Computed values

Calculations on NaGaGeSe₂S₂ (C2) with HSE06 yield an E_mix (ref. NaGaGeS₄ and NaGaGeSe₄, both I-4) of -1.5 meV/atom.